First-principles data

BPSG oxide with atomic ratios B/Si = 3/14 and P/Si = 2/14 (simulation cell Si28B6P4O75), reaction P-O + CH3OH → P-OCH3 + H-O of one molecule with one P-O bond, attack on P in one PO4 unit, breaking a representative 1.57 Å bond to the O that bridges 1 P and 1 Si at 163°; r²SCAN on r²SCAN+rVV10 geometries (remark: the same calculation in r2SCAN+rVV10 missed its lab check on reaction energies; the glass is a bond-switching model); ΔrE relative to the infinitely separated molecule and glass, negative if exoergic 0.40 eV
NiF2(110) slab, reaction Ni* + 2 F* + 2 H(Me2amd)(g) → Ni vacancy + Ni(Me2amd)2(g) + 2 HF(g) (Me2amd = N,N'-dimethylacetamidinate) at a top Ni atom (originally bonded to 5 F), A = 1.20 nm² per surface cell; ωB97M-V//r²SCAN+rVV10 (remark: r2SCAN+rVV10 missed its lab check on which materials etch); ΔE_rxn per atom removed (overall reaction) 5.06 eV
gaseous Al(CH2SiMe3)Cl2, name: dichloro(trimethylsilylmethyl)aluminium; G0W0@ωB97X-D3(BJ)//ωB97X-D3(BJ) (remark: not checked against measurements); binding energy of occupied level 2, counted from the highest, with levels of like energy grouped 11.2 eV; binding energy of occupied level 3, counted from the highest, with levels of like energy grouped 11.7 eV; binding energy of occupied level 4, counted from the highest, with levels of like energy grouped 12.0 eV; binding energy of occupied level 5, counted from the highest, with levels of like energy grouped 12.3 eV; binding energy of occupied level 6, counted from the highest, with levels of like energy grouped 12.7 eV; binding energy of occupied level 7, counted from the highest, with levels of like energy grouped 13.2 eV
the aqueous oxidation of the Si-Si bond of SiH(SiH3)2-SiH3 (a cluster model of silicon) by H2O2 with H3O⁺, 3 further explicit waters, etchant at 1 mol/L, its parts already together, one-step oxidation; LC-ωPBE-D3(BJ)/SMD//B3LYP-D4 (remark: this method missed its lab check; the change with temperature is unreliable); log₁₀(k_TST/s⁻¹) per bond (80 °C, [preassociated etchant] = 1 M) -10.7
α-cristobalite SiO2(101) with 4.9 single silanols per nm², band of the bend of OH bonded to Hf and Si (mixed with the Si-O stretch of OH bonded to Si; bend of OH bonded to Si; the higher in wavenumber of 2 such; 2 modes per cell) at the reacting site before the step Hf-O-H* + AlMe3 → Hf-O-AlMe2* + CH4 (earlier: HfCl4 binds at O-H and loses Cl as HCl, then H2O replaces the grafted group's Cl with OH, releasing HCl (three times)), 1.6 nm² cell; r²SCAN+rVV10 (remark: such values missed their lab check in r2SCAN+rVV10); ν̃_harm of the band's lowest-wavenumber component 996 cm^-1; ω_harm (highest mode of the band) 1015 cm^-1; harmonic infrared absorption frequency for surface-normal polarisation 996 cm^-1; ω_harm (E ∥ surface) 1005 cm^-1
a bilayer of GaSe-type GaInS2 (S-Ga-In-S from the bottom) on ZrS2 in AbC AccA stacking, sites lettered from the bottom, anions in capitals, strained to a common lattice; optB86b-vdW (remark: not checked against measurements); d_int (distance between the layers' facing atomic planes) 3.014 Å; electrostatic potential of the top vacuum region relative to the bottom one -367.6 mV; interlayer shear mode of rigid layers 17.3 cm^-1; ω_LBM (rigid layers) 35.1 cm^-1
reaction Si2Cl6* → 2 SiCl3* on Si-terminated TaSi2(10-12) precovered with 7.9 Cl per nm², lateral cell area: 1.53 nm²; RPBE//rev-vdW-DF2 (remark: the barrier may be too high, as the path starts above the reactants' lowest state; the surface itself rearranges; counts from the reactant's rearranged layer; the top may be too high, as its layer is in a higher form than the reactant's; may include a further rebuilding of the surface; DFT didn't follow the whole path); apparent activation barrier, referenced to the gas-phase reactant 4.82 eV; ΔEa,app (covered − clean), with gas-phase reference states 3.15 eV
amorphous InGaZnO4 with 6.9 OH per nm², surface Ga atom (bonded to 4 O, and to O of the adsorbate; 2.2 Å below the adsorbate-free surface's top heavy atom) beside the adsorbed product of the step O-InCl2* + H2O → O-InCl(OH)* + HCl (earlier: InCl3 monomer binds at O-H and loses Cl as HCl), coverage 0.86 per nm²; HSE06 ΔSCF on r²SCAN+rVV10 geometries (remark: its lab check passed, but had no case like this; one small patch, and a learned potential made the glass; the surface is metastable, as it has a lower form; its calibration, in a metal, may not carry over; the product may have lower forms); BE(Ga 2p3/2) relative to E_vac of the surface prior to adsorption (single-line experimental calibration) 1121.87 eV
interstitial W atom in a-SiC:H with 42% H, in the +1 charge state, mean over the most stable site of each cell; r2SCAN meta-GGA (remark: this method missed its lab check; the glass is a bond-switching model; an electronic state is unsure); separation of the tungsten atom from its closest neighbor 1.69 Å
bilayer of α-In2Se3-type In2Te3 (fourfold side down) in AbBcA CaAbC stacking, stacking sequence read from the bottom up, capital letters denote anions; DFT-LDA (remark: not checked against measurements; rough, as the gap is nearly or fully closed; a layer's own planes slip at some shifts, so it may keep its form only by symmetry); valence-band maximum (VBM) vs. vacuum above the slab -5.624 eV; conduction band edge Ec relative to the vacuum level on the upper side -5.599 eV
ZnO (zinc(II) oxide), complex of Cu incorporated on the Zn sublattice and Sn incorporated on the Zn sublattice, charge +2, spin 1/2, about C1 symmetry, nucleus: Cu with 4 O at 1.89 to 2.30 Å, part of the defect and with the most spin; PBEsol on HSE06 geometries; atomic spin population (Voronoi partitioning) 0.554 electrons
clean GaN(10-10) surface, ordered monolayer of the thiol C11H24OS (R-SH → RS* + H*, R = 11-hydroxyundecyl, H* on a surface anion), coverage 4.06 molecules nm⁻², 2 per surface cell; rev-vdW-DF2; number of gauche dihedrals in the tail chains 0 per cell; avg. no. of bonds to substrate 1.5 per molecule; average S–Ga bond length (molecule–surface) 2.43 Å
InP (indium(III) phosphide) [F-43m, cubic], Ge on P's site at the In core of the 30° Shockley partial, Burgers vector 1/6⟨112⟩, line along ⟨110⟩, glide plane (111), core structure: glide set, with its core atoms paired along the line, one defect per 16.7 Å of line; r2SCAN meta-GGA (remark: this method missed its lab check in Si; includes the potential of a charged line, which depends on the cell); Eb to the dislocation, attraction positive, EF − E_VBM = 65% of Eg, q = +1 at the core and -1 in the bulk 0.47 eV; Eb to the dislocation (q = +1, Eb > 0 attractive) 1.72 eV; Eb to the dislocation (q = -1, Eb > 0 attractive) 0.19 eV
gaseous In(SiH3), name: (silyl)indium; binary-encounter-Bethe (BEB) theory on G0W0 levels//ωB97X-D3(BJ) (remark: not checked against measurements); total electron-impact ionization cross section Q_ion(8 eV) 0.210 Å²; total electron-impact ionization cross section Q_ion(10 eV) 1.01 Å²; total electron-impact ionization cross section Q_ion(12 eV) 1.73 Å²; total electron-impact ionization cross section Q_ion(15 eV) 3.58 Å²; total electron-impact ionization cross section Q_ion(20 eV) 5.97 Å²; total electron-impact ionization cross section Q_ion(30 eV) 8.66 Å²
Si(110) surface with all other sites capped by H, band of the Si-H stretch of SiH bonded to Ge and two Si (one mode per cell) beside the reacting site before the step SiH2Cl2(g) → SiH2Cl* + Cl* (at two bonded surface atoms (bare Ge and bare Ge)), A_cell = 1.3 nm²; r²SCAN+rVV10 (remark: not checked against measurements); infrared intensity per cell for polarization perpendicular to the surface 5.1 km/mol
GaAs (gallium(III) arsenide), complex of Zn incorporated on the Ga sublattice and a vacant As site, spin state with total moment 0 μB for defect charge 0 and 1 μB for defect charge -1, metastable form of the defect at charge 0; HSE06 hybrid DFT (remark: one charge is never the lowest (negative U)); acceptor level (-1/0) above Ev 1.09 eV; acceptor level (-1/0) below Ec 0.26 eV
Si substituting for Ta in amorphous Ta50C25N25, site average; r2SCAN meta-GGA (remark: not checked against measurements; a learned potential made the glass; only 2 sites gave a value; sites were chosen for an easy hop of the host's atom); vacancy binding energy, Eb, with a neighbouring Ta vacancy (positive if attractive) 0.24 eV; ΔQ relative to Ta self-diffusion (ΔEm − Eb, vacancy mechanism, Eb > 0 for attraction) -1.23 eV
polar orthorhombic (Pca21) Hf0.5Zr0.5O2 with Sc on 3.12% of the cation sites and F on 1.56% of the anion sites, stress-free, one quasi-random Zr16Hf15ScO63F cell, lowest unconstrained path found for polarization reversal in 32 formula units; r²SCAN+rVV10 (remark: not checked against measurements); transition-state energy for polarization switching, relative to the initial polar state 55.2 meV per formula unit
(001)-(2×1) surface of Ge, clean away from the reaction site, reaction Si2H5* → SiH(SiH3)* + H* (decomposition of an adsorbed fragment; the group's H moves to a surface Ge atom that is bonded to its site, and its Si atom bonds to a surface Ge atom that is bonded to its site) at neighbouring atoms of two dimers in one row (Ge-Si2H5 and Ge-H), lateral cell area of 2.56 nm²; transition-state theory on HSE06-D3(BJ)//r²SCAN+rVV10 (remark: r2SCAN+rVV10 missed its lab check on barriers; a state with two lone dangling bonds may have a lower, spin-polarized form); log10 kIS→TS (k in s⁻¹, IS = start of the path) at 300 °C 7.1; log10 kIS→TS (k in s⁻¹, IS = start of the path) at 400 °C 8.0; log10 kIS→TS (k in s⁻¹, IS = start of the path) at 500 °C 8.7
bare Re(0001) facet, reaction SiH2Cl2 → SiH2Cl* + Cl* (dissociative adsorption), lateral cell area of 1.05 nm²; RPBE//r²SCAN+rVV10 (remark: not checked against measurements); binding energy before reaction (negative if bound) -1.55 eV; reaction energy relative to the separated reactants -2.01 eV
bare (0001)-oriented cobalt surface, ordered monolayer of the thiol C12H26S (R-SH → RS* + ½ H2, R = dodecyl), coverage 5.44 molecules nm⁻², 2 per surface cell; r²SCAN+rVV10 on rev-vdW-DF2 geometries (remark: this kind of calculation missed its lab check; such changes were mostly too negative); work function shift ΔΦ on coating -1.80 eV
Ta3N5 [Cmcm], Mn on Ta's site, on the 8f site with 6 N neighbours at a mean 2.09 Å, with chemical potentials relative to the elements of -0.44 eV for Mn and -1.68 eV for Ta; r²SCAN with HSE06 band edges (remark: a lower state may be missing; not checked against measurements); E_form at the VBM (q = 0) 3.32 eV; E_form at the VBM (q = -1) 3.60 eV; E_form at the VBM (q = -2) 5.38 eV; midgap formation energy 2.46 eV
monoclinic zirconium dioxide, complex of C incorporated on the O sublattice and Hf incorporated on the Zr sublattice, charge +1, spin 1/2, on the O site with 3 Zr at a mean 2.09 Å, about C1 symmetry, nucleus: Zr with 7 O at 2.04 to 2.29 Å, 3.15 Å from the atom with the most spin; DD-PBE0 on HSE06 geometries (remark: the isotropic part lacks core polarization); Zr-91 spin-dipolar hyperfine constant A_dip (A∥ = A_iso + 2A_dip) -2.13 MHz
SiC (silicon carbide) [P6_3mc, hexagonal], interstitial N at the Si core of the basal 30° Shockley partial, 4H polytype, Burgers vector 1/3⟨1-100⟩, line along ⟨11-20⟩, glide plane (0001), core structure: glide set, with its core atoms paired along the line, one defect per 12.3 Å of line; HSE06 on r²SCAN geometries (remark: the same calculation in r2SCAN missed its lab check in Si); binding energy to the dislocation (positive = attractive) at a Fermi level 0.72 eV above the VBM 2.84 eV; binding energy to the dislocation (positive = attractive) at a Fermi level 2.96 eV above the VBM 1.99 eV
the aqueous cleavage of the Ge-O bond of Ge(GeH3)3-OH (a cluster model of germanium) by acid hydrolysis with H3O⁺, 3 further explicit waters, etchant at 1 mol/L, associative path; LC-ωPBE-D3(BJ)/SMD//B3LYP-D4 (remark: this method missed its lab check); reactant-complex free energy at 25 °C, referenced to the free reactants 15.7 kJ/mol; first transition-state free energy with respect to infinitely separated reactants (germanium–oxygen bond formation and hydrogen transfer, 25 °C) 28.9 kJ/mol; Gibbs free energy of the intermediate (adduct) relative to the separated reactants at 25 °C 15.4 kJ/mol; ΔG of the product complex vs. separated reactants (25 °C) 13.6 kJ/mol
amorphous indium-gallium oxide (1:1 In:Ga), Ga atom (bonded to 4 O; 3.98 Å from the defect) (the higher in coupling of 2 such) at an O vacancy (charge 0; the missing O was bonded to 1 In and 2 Ga; nearest metals Ga at 1.5 Å, Ga at 1.7 Å, In at 2.3 Å, In at 3.5 Å and In at 3.6 Å); LAK on r²SCAN geometries (remark: such values missed their lab check; a learned potential made the glass); gallium-71 quadrupolar coupling C_Q 21.3 MHz
Ti2AlC [P63/mmc], In migration by the vacancy mechanism, on Al's site, paired with a vacancy of Al; r2SCAN meta-GGA (remark: this method missed its lab check); extrinsic diffusion activation energy (fixed vacancy concentration) 0.76 eV
ScAl [Pm-3m, cubic], dissolved Ru, element-rich limits at μi = μi(pure element) or where a vacancy formation energy reaches zero, other compounds neglected; r2SCAN meta-GGA (remark: this method missed its lab check; may not be converged with the cell's size; this route is in doubt); equilibrium Ea for Sc-vacancy-assisted diffusion from the ground-state site, Sc-rich 4.77 eV; Q (V_Sc mechanism, equilibrium, Al-rich, from the most stable site) 1.82 eV
single tungsten adatom on suspended monolayer PtS2 (1T polytype) without defects; r²SCAN+rVV10 (remark: this method missed its lab check; may not be converged; at its deepest site the atom has taken the place of one Pt, which it pushed off); adsorption energy at the most stable site, relative to the isolated atom (positive = bound) 5.98 eV; E_f at the lowest-energy site (μ_W = bulk W) 2.38 eV
free-standing (011) slab of monoclinic (P21/c) Hf0.5Zr0.5O2 with 8 cation layers, Hf/Zr alternating plane by plane, after adsorption of 1 NH3 per side per 38 Å² cell; r²SCAN+rVV10 (remark: not checked against measurements; sensitive to the arrangement of H); bulk-referenced out-of-plane strain between cation planes 1 and 2 (labeled from the higher-vacuum-level side) -8.4 %; bulk-referenced out-of-plane strain between cation planes 2 and 3 (labeled from the higher-vacuum-level side) 2.8 %; bulk-referenced out-of-plane strain between cation planes 3 and 4 (labeled from the higher-vacuum-level side) -1.3 %; bulk-referenced out-of-plane strain between cation planes 4 and 5 (labeled from the higher-vacuum-level side) 0.9 %; bulk-referenced out-of-plane strain between cation planes 5 and 6 (labeled from the higher-vacuum-level side) -1.4 %; bulk-referenced out-of-plane strain between cation planes 6 and 7 (labeled from the higher-vacuum-level side) 2.9 %
an extra Hf atom in amorphous Ta39Al14N47, relaxed from the largest voids, mean over sites; r2SCAN meta-GGA (remark: not checked against measurements; a learned potential made the glass; an estimate, as the glass settled further at some sites); E_sol vs. bulk Hf -0.12 eV
Mo(110) with no preadsorbed species, band of the up-and-down vibration of H bonded to three Mo (mixed with the in-plane vibration of H bonded to three Mo; the lower in wavenumber of 2 such; one mode per cell) at the reacting site before the step SiH2* → SiH* + H* (earlier: SiH4 dissociates at its bond to H, then the fragment gives H to the face), A_cell = 1.1 nm²; DFT (PBEsol) (remark: not checked against measurements); infrared intensity per cell for polarization perpendicular to the surface 0.0 km/mol